Calculated properties

MN12-SX run on Fr4BiAsP4 (Fmm2) finished: calculated band gap = 0.53 eV
MS2 run on Rb₂NaRhI₄Br₂ (No. 12), under 4 GPa pressure finished: calculated band gap = 1.44 eV
r2SCAN run on ordered Hg₀.₈Zn₀.₂Se₀.₂Te₀.₈ (No. 160) finished: calculated band gap = 0.00 eV
PBEsol run on Cd₅HgSSe₅ (No. 146) finished: calculated band gap = 0.33 eV
HISS run on LaLuS2 (R-3m) finished: calculated band gap = 0.00 eV
optB86b-vdW run on TiPd7 (Fm-3m) finished: calculated band gap = 0.00 eV
MGGAC run on Sr₃Zn₃BiAs₂H₃ (No. 146) finished: calculated band gap = 1.99 eV
evGW0@PBEsol run on YSeO₃F (No. 11) finished: calculated band gap = 6.70 eV
HSE06 run on Cs₂SeI₄ (No. 139) finished: calculated band gap = 2.57 eV
HSE06 run on ZnMoPt₆ (No. 123), in the unit cell of MgMoPt₆ finished: calculated band gap = 0.00 eV
HSE06 run on Ca₂N₂F (No. 15) finished: calculated band gap = 0.00 eV
evGW0@r²SCAN run on Ca₂In₂O₅ (No. 121) finished: calculated band gap = 2.85 eV